First-principles data

Calculations on the step MoO₂Cl₂* + H* → MoO₂Cl* + HCl* on Mo(321) with a preadsorbed H coverage of 10.8 nm⁻² (slab area 1.11 × 10⁻¹⁴ cm² per cell) with harmonic transition-state theory on optB88-vdW//rev-vdW-DF2 (remark: the same calculation in rev-vdW-DF2 missed its lab check on clean surfaces' barriers; a pose with a barely broken bond is lower; an adsorbed state may be short-lived; it may split as it lands; the layer rearranges into a higher form than its reference, and a lower one may exist; only an estimate, as no saddle converged; may be too fast, as any rise to the separated fragments isn't counted) yield a log₁₀(k1/s⁻¹), forward step, per site with θ = 1 for each adsorbed reactant, T = 200 °C of -6.7, a log₁₀(k1/s⁻¹), forward step, per site with θ = 1 for each adsorbed reactant, T = 300 °C of -3.0 and a log₁₀(k1/s⁻¹), forward step, per site with θ = 1 for each adsorbed reactant, T = 400 °C of -0.4.